titanium nitride (TiN) in Fm-3m, interstitial F diffusion by r2SCAN+rVV10 + harmonic transition-state theory on rescaled r2SCAN geometries and vibrations (remark: not checked against measurements; most of the impurity would be trapped at vacancies, so a measured diffusivity would be lower) -> common logarithm of the diffusion constant in m² s⁻¹ at 100 °C -21.9, common logarithm of the diffusion constant in m² s⁻¹ at 400 °C -14.7, common logarithm of the diffusion constant in m² s⁻¹ at 800 °C -11.4, activation energy for diffusion from the Arrhenius slope at 400 °C 1.18 eV, log10 of the diffusion pre-exponential factor D$_{0}$ (m²/s) at 400 °C -5.9
atomic N adsorbed on Mo(110) precovered with 10.7 O per nm², 1.12 nm² cell by rev-vdW-DF2 (remark: this method missed its lab check on clean surfaces; the layer rearranges into a higher form than its reference, and a lower one may exist; the layer has a lower arrangement that the search missed) -> ΔE$_{form}$ (ref. NH$_{3}$(g) and H$_{2}$(g)) -0.76 eV, coverage-induced change in adsorption energy from the clean surface (positive if weaker) 0.19 eV
reaction Ru(C2H5)Cp(CO)2* → Ru(C2H5)Cp(CO)* + CO* on Ru(0001) precovered with 1.9 (Cp) per nm², supercell area of 1.59 nm² by RPBE//rev-vdW-DF2 (remark: the reactant is unbound in this method, so this means little) -> E$_{TS}$ − E$_{IS}$, with the adsorbed reactant as initial state 0.02 eV
bare TiN(100) versus amorphous SiO2 with 4.1 OH per nm², initial uptake of (cyclopentadienyl)indium after the inhibitor (dimethylamino)trimethylsilane (100 Pa; a full layer wherever it stays), precursor at 10 Pa by transition-state theory on r2SCAN+rVV10 (no better than guessing on published processes) (remark: this method missed its lab check on sticking probabilities; first steps on ideal surfaces, not a film's selectivity; one patch of a glass that a learned potential made; the limits are for a further step that takes 1 s or no time; the reference surface relaxed to a lower form; the slab has a lower form; this approach missed its lab check on selectivity; uptake on SiO2 may be too high; uptake on TiN(100) may be too low) -> lower limit of lg(r_TiN(100)/r_SiO$_{2}$) at 150 °C 13.9, lower limit of lg(r_TiN(100)/r_SiO$_{2}$) at 250 °C 8.8, upper limit of lg(R_TiN(100)/R_SiO$_{2}$) at T = 150 °C 15.6, upper limit of lg(R_TiN(100)/R_SiO$_{2}$) at T = 250 °C 12.7
gas-phase reaction Cu(acac)(C2H4) → Cu(acac) + C2H4, acac: acetylacetonato by PBE0-D3(BJ) -> initial-state Cu-C bond length for the ligand that is lost 1.963 angstrom, overall Wiberg-Mayer bond order between the leaving ligand and the rest of the complex 0.84, Q$_{Bader}$(L), L = leaving ligand, reactant geometry -0.08 e, electronic dissociation energy to unrelaxed fragments 207 kJ mol⁻¹
the gas-phase reaction CH2I2 → CHI2 + H by r2SCAN-D4//PBE0-D3(BJ) -> BDE_298 380.6 kJ mol⁻¹
GaN(0001) with a full mixed monolayer on the first-layer Ga atoms (75% NH$_{2}$, 25% NH$_{3}$), band of the rock of NH3 bonded to Ga (mixed with the wag of NH2 bonded to Ga; the higher in wavenumber of 2 such; 3 modes per cell), 1.0 nm² surface cell by rev-vdW-DF2 (remark: not checked against measurements; the slab has an unscreened polarization field) -> out-of-plane IR intensity per cell 3.0 km/mol
aqueous [Bi(NH2OH)(H2O)7]³⁺, dodecahedral, singlet, ligand bound by 1 O on N, protonated at amine N; ligand, in any protonation state: hydroxylamine by B3LYP-D4/C-PCM with no outer waters -> bond length from Bi to the ligand's O on N 2.306 Å, d$_{min}$(Bi–OH2) 2.504 angstrom, greatest bismuth–oxygen bond length to an aqua ligand 2.625 angstrom
a C dangling bond (backed by three Si, a C adatom over a second-layer C) near the interface of SiO2 on the polar faces of 4H-SiC, 0.5 Å into the amorphous SiO2 from interface 1, the Si face, (0001), of 4H-SiC against SiO2, total charge 0, reaction: C• + H2 → C-H + H by r2SCAN (remark: one path at one site in one model; the released atom ends up bonded, not free; only H's modes are counted; the same calculation in HSE06 missed its lab check) -> ΔE$_{ZPE}$‡ (forward, H) -0.089 eV, ZPE correction to the forward barrier (D) -0.063 eV, ΔE$_{ZPE}$,rev (H) -0.230 eV, ΔZPE of the reverse barrier with deuterium -0.163 eV, ZPE correction to ΔE$_{rxn}$ with ordinary hydrogen (protium) 0.141 eV, zero-point energy contribution to ΔE of reaction, with deuterium 0.100 eV
(010) surface of fluorinated β-Ga$_{2}$O$_{3}$, 11.6 F atoms/nm², reaction Ga* + 3 F* + 2 pyridine(g) → Ga vacancy + GaF3(py)2(g) (py = pyridine) at a top Ga atom (originally bonded to 3 F and 2 O), 1.37 nm² supercell by ωB97M-V//r2SCAN+rVV10 (remark: not checked against measurements; the surface is metastable, as it has a lower form) -> ΔE$_{rxn}$ per atom removed (overall reaction) 2.24 eV
TaCl$_{3}$Br⁻ formation by electron attachment to gas-phase TaCl$_{4}$Br with loss of a neutral chlorine atom by r2SCAN-D4//ωB97X-D3(BJ) (remark: not checked against measurements; a ground state's spin is unsure) -> 0 K thermochemical limit for the reaction 1.97 eV
Zr(NEtMe)4 adsorbed on bare Ge(100), with buckled dimers (p(2×2)), molecularly adsorbed at 0.39 per nm² by RPBE-D3//r2SCAN+rVV10 (remark: the same calculation in r2SCAN+rVV10 missed its lab check) -> E$_{ad}$ (negative values indicate attraction to the surface) -1.80 eV